Simulation summary

| formula | space group | case | functional | result |
|---|---|---|---|---|
| YCuO2 | I41/amd | - | r2SCAN+U | total magnetic moment per atom 0.0 μB/atom |
| trigonal FeNi8Cu6 | P-3m1 | - | r2SCAN | calculated density 9.16 g/cc; E_compound − E_competing phases 44 meV per atom; cohesive energy of the solid 4.34 eV atom⁻¹; density of states at the Fermi energy 0.72 per eV per atom |
| monoclinic Sc6Ta2C7 | C2/m | (22-3) face | r2SCAN | surface energy γ 1.4 J/m^2 |
| orthorhombic Na2PdBr2Cl2 | Cmce | - | r2SCAN+rVV10 | calculated density 3.68 g/cc; E_compound − E_competing phases 49 meV per atom; cohesive energy of the solid 3.11 eV atom⁻¹ |